{"compound": "ZrNCl", "system": "2D slab, +1.5% uniaxial strain in its plane, at right angles to a shortest lattice vector, other dimensions held", "method": "PBEsol", "E_vac − E_CBM [eV]": 4.79}
{"compound": "Ge2MoCrTe6", "system": "2D slab, +1% biaxial strain in its plane", "method": "LDA", "E_vac − E_CBM [eV]": 5.13}
{"compound": "PtSe2", "system": "2D slab, +1.5% biaxial strain in its plane", "method": "PBEsol", "E_vac − E_CBM [eV]": 4.41}
{"compound": "ordered PbS0.5Se0.5", "system": "2D slab", "method": "optB88-vdW", "remark": "doubtful", "E_vac − E_CBM [eV]": 3.20}